* LiLa2AuO2Se2 [P-4m2], +0.8% biaxial strain in the (001) plane: TM elastic strain energy 0.878 meV per atom, mean in-plane stress σ_∥ (positive = tensile) 1.024 GPa